DFT results

protolysis reaction Co(CH2CHCH2)(CO)3(g) + (CH3)3CNH2(g) → Co((CH3)3CNH)(CO)3(g) + CH3CHCH2(g) by ωB97X-D3(BJ) (remark: a ground state's spin is unsure) → length of the newly formed Co–N bond in the first product 1.85 Å, Mayer's bond order for the new cobalt-nitrogen bond in the first-listed product 0.88, Co Hirshfeld charge (first product) 0.06 e
amorphous In-Zn mixed oxide with a molar In-to-Zn ratio of 1:2, In atom (bonded to 5 O; 3.85 Å from the defect) at an O vacancy (charge 0; the missing O was bonded to 2 In and 1 Zn; nearest metals Zn at 1.6 Å, In at 1.7 Å, In at 1.8 Å, In at 3.3 Å and Zn at 3.6 Å) by DFT-r2SCAN (remark: such values missed their lab check, which had only other elements; a learned potential made the glass) → C_Q (e²qQ/h) of ¹¹⁵In 197 MHz, electric field gradient asymmetry parameter 0.45
Ru2Al3 [I4/mmm], Bi diffusion by exchange with a vacancy, on Al's site, paired with a vacancy of Al by PBEsol on r2SCAN geometries (remark: not checked against measurements) → solute–vacancy binding energy (positive = attractive) 0.83 eV
HfO2 in the polar orthorhombic Pca2_1 phase, clamped to the polar phase's (101) plane at +3% biaxial strain, in its own lowest orientation by HSE06 on r2SCAN+rVV10 geometries (remark: not checked against measurements) → energy relative to the polar o-phase (Pca2_1) film 0.0 meV per formula unit
polar orthorhombic (Pca21) HfO2 with Y on 6.25% of the cation sites and W on 3.12% of the cation sites, stress-free, one quasi-random Hf29Y2WO64 cell, single domain, axis 1 the long one and 3 along the polarization as counted from fluorite by r2SCAN+rVV10 (remark: not checked against measurements) → stiffness tensor element c44 95 GPa, stiffness tensor element c55 94 GPa, stiffness tensor element c66 134 GPa
OsAl [Pm-3m], Sc on Al's site by DFT-r2SCAN (remark: not checked against measurements) → heat of solution of scandium (references: bulk Sc and bulk Al) 0.21 eV
bixbyite In2O3 [Ia-3], Au on In's site, on the In site with 6 O neighbours at a mean 2.19 Å, net spin 1 μB at charge +1 and 0 μB at charge 0, in a metastable form at charge +1 by DD-r2SCAN (remark: one charge is never the lowest (negative U); such values missed their lab check) → emission linewidth at 0 K for electron capture by the +1 charge state 0.51 eV
hydroxylated (010) surface of β-Ga2O3 with OH densities of 5.8 nm⁻² (terminal) and 5.8 nm⁻² (bridging), O atom (in HO2; bonded to O, and to Ga of the surface; accepting an H bond from O) of the adsorbed product of the step OH* + H2O2 → OOH* + H2O, coverage 0.73 per nm² by r2SCAN ΔSCF on r2SCAN+rVV10 geometries (remark: its lab check passed, but had no case like this; the product may have lower forms; less sure, as electrons probably drifted into a level that the hole pulls down) → O 1s BE (vs. E_vac of the adsorbate-free surface, one-point calibration to experiment) 537.36 eV, O 1s chemical shift referenced to the substrate's own O 1s line 1.62 eV, O 1s core-level shift from the substrate line (final-state part only) 0.63 eV
DMA on clean Nb(110), coverage 0.81 per nm², intact by r2SCAN+rVV10 → min. d(N–Nb), adsorbate N to surface Nb 2.36 Å, largest Δr(C–N) upon adsorption 0.025 Å
Si3N4(0001) (β phase, NH2: 6.0 nm⁻², NH: 6.0 nm⁻²), surface N atom (bonded to H and Si, and to Si of the adsorbate; accepting an H bond from N, donating an H bond to N; level with the adsorbate-free surface's top heavy atom) beside the adsorbed product of the step N-SiH(NMe2)2* + H → N-SiH(NMe2)(NMeCH2)* + H2 (earlier: SiH(NMe2)3 binds at N-H and loses NMe2 as HNMe2), coverage 0.67 per nm² by PBEsol ΔSCF on r2SCAN+rVV10 geometries (remark: its lab check passed, but had no case like this; the product may have lower forms) → N 1s BE (vs. E_vac of the adsorbate-free surface, one-point calibration to experiment) 401.36 eV, N 1s chemical shift referenced to the substrate's own N 1s line 0.81 eV
Al(CH3)3 adsorbed on Ru(0001) precovered with 3.1 Me-amd per nm², 1.59 nm² cell, Me-amd: N,N'-dimethylacetamidinate by rev-vdW-DF2 (remark: this method missed its lab check on clean surfaces; a pose with a barely broken bond is lower; an adsorbed state may be short-lived; it may split as it lands) → ΔE_ads (negative for stable adsorption) -0.48 eV
Sn substituting for Si at the (131) twin boundary in C54 TiSi2, one solute atom per 0.73 nm², with a the shortest axis and c the longest by DFT-PBEsol (remark: not checked against measurements) → min E_seg vs. substitutional solute in bulk TiSi2 (E_seg < 0: segregation favored) -0.15 eV
chlorine in-diffusion at Rh(110), 1.6 Cl atoms/nm², from its most stable site on the surface to that 2.15 to 4.3 Å deep by r2SCAN+rVV10 + harmonic transition-state theory on rescaled rev-vdW-DF2 geometries and vibrations (remark: not checked against measurements; a lower route may have been missed) → log₁₀(k/s⁻¹) at 200 °C -74.8, log₁₀(k/s⁻¹) at 300 °C -59.7, log₁₀(k/s⁻¹) at 400 °C -49.1
wurtzite aluminum nitride [P6_3mc], complex formed by a vacancy on the N sublattice and a Li atom occupying an Al lattice site, charge 0, spin 1/2, about Cs symmetry, nucleus: Al with 3 N at 1.82 to 1.84 Å, 3.45 Å from the atom with the most spin by DFT-HSE06 (remark: the isotropic part lacks core polarization) → isotropic hyperfine parameter a for ²⁷Al 8.72 MHz, ²⁷Al dipolar hyperfine coupling b (A∥ = a_iso + 2b) 7.85 MHz
HZO [Pc], Pt atom occupying a Hf lattice site, polar orthorhombic phase, Hf and Zr in alternate (001) planes, charge -4 by DFT-r2SCAN → O Bader charge averaged over 2 atoms of the type with the lower signed value among 2 types 2.2 Å from the defect center -1.22 e, Bader charge on a single O atom at 2.2 Å from the defect centre, the higher of 2 distinct values there -1.18 e, net Bader charge of one oxygen atom located 2.5 Å from the centre of the defect -1.28 e, net Bader charge of one oxygen atom located 2.6 Å from the centre of the defect -1.27 e, net Bader charge of one oxygen atom located 2.7 Å from the centre of the defect -1.31 e, net Bader charge of one zirconium atom located 3.0 Å from the centre of the defect 2.55 e
diffusion of the pair of substitutional P and a vacancy on Si sites along the Σ11 (113)[1-10] symmetric tilt grain boundary in fluorite NiSi2 by RPBE (remark: not checked against measurements) → defect segregation energy, E_seg, from the NiSi2 bulk to the boundary (negative for attraction) -0.85 eV
diamond cubic silicon, complex formed by a N interstitial defect and a substitutional C impurity, net spin 0 μB at charge +1 and 1 μB at charge 0 by HISS → ΔQ in the one-dimensional configuration coordinate diagram (+1/0) 1.70 amu^½ Å, maximum atomic displacement between charge states +1 and 0 0.29 Å
IrAl [Pm-3m], Au diffusion by exchange with a vacancy, on Ir's site, paired with a vacancy of Ir by PBEsol on r2SCAN geometries (remark: the same calculation in r2SCAN missed its lab check; an upper bound) → extrinsic diffusion activation energy (fixed vacancy concentration) 4.49 eV
AlN with dual cation substitution by Zn (8.33%) and Ti (8.33%) in the layered-hexagonal (h-BN-type) phase, layers held planar, clamped to the wurtzite phase's (0001) plane at +1% biaxial strain, one quasi-random Al40Zn4Ti4N48 cell by r2SCAN+rVV10 (remark: not checked against measurements) → a 3.169 Å, lattice parameter c 4.407 Å
gaseous AlMe2(iPr-amd)⁺, doublet, cation of: (N,N'-diisopropylacetamidinato)dimethylaluminium by ωB97X-D3(BJ) → vibrational zero-point energy 8.635 eV
amorphous Ga-Zn mixed oxide with a molar Ga-to-Zn ratio of 1:2, O atom (bonded to 1 Ga and 2 Zn; 3.78 Å from the defect) at interstitial H (charge -1; as a hydroxyl; nearest metals Ga at 2.5 Å, Zn at 2.6 Å, Ga at 2.7 Å, Zn at 2.7 Å and Zn at 2.7 Å) by DFT-r2SCAN (remark: such values missed their lab check; a learned potential made the glass; metals trap two of the electrons, and in HSE06 such forms are almost never as stable as charge +1) → ¹⁷O quadrupolar coupling constant C_Q 4.82 MHz, electric field gradient asymmetry parameter 0.24
bare amorphous Al2O3, Cl atom (bonded to Al, and to Al of the surface; Cl-Al 2.28 Å, Cl-surface Al 2.29 Å) of intact adsorbed AlCl3, coverage 0.90 per nm² by r2SCAN ΔSCF on r2SCAN+rVV10 geometries (remark: its lab check passed, but had no case like this; one small patch, and a learned potential made the glass; partly dissociated, with a bond stretched by over 18%; a bond of the surface opens) → Cl 2p3/2 BE (vs. E_vac of the adsorbate-free surface, one-point calibration to experiment) 205.97 eV
amorphous oxide with a metal composition of In:Ga:Zn = 3:2:1, O atom (bonded to 2 In and 2 Ga at 1.88 to 2.49 Å), defect-free, quenched sample 3 by r2SCAN with semicore states (remark: such values missed their lab check; a learned potential made the glass) → ¹⁷O quadrupolar coupling constant C_Q 5.10 MHz
a free-standing (001) film of 6 cation layers cut from polar orthorhombic (Pca21) ZrO2, polar axis c, 1×2 cell, with 2 × (OH⁻ added on the positive face and H⁺ added on the negative face), doped with 1 La for Zr and 1 interstitial H per 53 Å² cell, dopants in the middle layers by one-shot HSE06 on r2SCAN+rVV10 orbitals and geometries (remark: not checked against measurements; sensitive to the arrangement of H; the k-mesh can miss a band edge) → ionization potential E_vac − E_VBM at the positively polarized surface 7.57 eV, ionisation potential at the negatively polarised face 7.71 eV, P+ surface electron affinity 2.39 eV, electron affinity χ of the negatively poled surface 2.52 eV, calculated band gap (counting any surface states) 5.2 eV
crystalline Fe [Im-3m], etch reaction Fe(s) + Hhfac(g) → Fe(hfac)(g) + 0.5 H2(g) by RPBE//r2SCAN+rVV10 (remark: only r2SCAN+rVV10 has a lab check's verdict; another spin state is close in energy) → overall reaction energy, normalised to the number of atoms removed 2.45 eV
α-cristobalite SiO2(101) with 4.9 single silanols per nm², reaction Ga-O-H* + Zr(NMe2)4 → Ga-O-Zr(NMe2)3* + HNMe2 (next cycle's ligand exchange; following O-H* + GaMe3 → O-GaMe2* + CH4 and then O-GaMe2* + H2O → O-GaMe(OH)* + CH4 and then O-GaMe(OH)* + H2O → O-Ga(OH)2* + CH4; the grafted Ga is bonded to one O and one OH of the surface), 1.63 nm² cell by rev-vdW-DF2//r2SCAN+rVV10 (remark: not checked against measurements; includes a rearrangement of the surface; the starting surface has a lower form) → energy change on reactant adsorption (adsorbed minus separated) -2.22 eV
amorphous phase of GeSe, reaction Ge-Se + HF → Ge-F + H-Se of one molecule with one Ge-Se bond, at one 2.4 Å bond picked as typical, with the attacked Ge bonded to 4 Se, and the leaving Se to 2 Ge at an angle of 98° to the bond by r2SCAN+rVV10 (remark: this method missed its lab check on reaction energies; a learned potential made the glass) → reaction free energy (25 °C, 1 bar of each gas) 1.06 eV, reaction free energy (400 °C, 1 bar of each gas) 1.59 eV, reaction free energy (900 °C, 1 bar of each gas) 2.25 eV
wurtzite indium nitride, Si atom occupying a N lattice site, with chemical potentials relative to the elements of -2.71 eV for Si and -0.2 eV for N by r2SCAN with HSE06 band edges + a hydrogenic model with r2SCAN's band mass (remark: an unsure finite-size correction; not checked against measurements) → formation energy in the +1 charge state with the Fermi level at the valence band maximum 3.55 eV, formation energy in the 0 charge state with the Fermi level at the valence band maximum 4.23 eV
W migration along the coincidence-lattice interface of Ir(111) with Si-terminated 3C-SiC(111), matched at 4:3 surface cells, rotated by 30°, SiC strained by 1.9% and 1.9% by DFT-PBEsol (remark: the same calculation in r2SCAN missed its lab check; an idealized interface) → ΔE_seg (reference: most stable solute site in bulk Ir, negative = segregation favored) -0.07 eV
clean Pt(111), Si atom (in C5H16NSi2; bonded to N and 2 C, and to Pt of the surface) of reacted SiMe3(NHSiMe3) (split into C5H16NSi2 (on Pt) and CH3 (on Pt)), coverage 0.94 per nm² by RPBE ΔSCF on r2SCAN+rVV10 geometries (remark: not checked against measurements; other products may be lower) → core-level Si 2p3/2 binding-energy shift (relative to Si bonded to N and 3 C in gaseous SiMe3(NHSiMe3), after adding the adsorbate-free surface's work function) -0.20 eV
hydroxylated anatase TiO2(001), with 4.7 terminal OH per nm², surface Ti atom (bonded to 5 O, and to N of the adsorbate; 1.4 Å below the adsorbate-free surface's top heavy atom) beside intact adsorbed HfCp(NMe2)3, coverage 0.78 per nm² by r2SCAN+rVV10 (remark: the real surface's full reconstruction is left out; at best metastable, as a reacted form is lower) → d_min(Ti–O) 1.83 Å, largest bond length d(Ti–O) 2.09 Å, Ti(surface)-N(adsorbate) bond distance 2.24 Å
NiAl [Pm-3m], interstitial I, most stable site, I taken from I2 gas by RPBE on rescaled r2SCAN geometries (remark: not checked against measurements; the lowest interstitial has a host atom off its site, which may take a high barrier to reach; the small cell strains the interstitial, raising its energy) → energy of solution ΔE_sol (ZPE not included) 9.12 eV, energy of dissolution (r2SCAN ZPVE included) 9.14 eV